Task: estimate the B3LYP-D4/C-PCM with no outer waters result for [VO₂(C₂O₄)(H₂O)]⁻ dissolved in water (distorted trigonal bipyramidal, singlet, ligand bound by 2 carboxyl O; ligand, in any protonation state: oxalate).
Answer: shortest V–O(carboxyl) bond length 1.972 Å, longest V–O coordination bond length to a carboxyl donor atom 2.003 Å, V–oxo bond length 1.614 Å and length of the V–O(aqua) bond 2.090 Å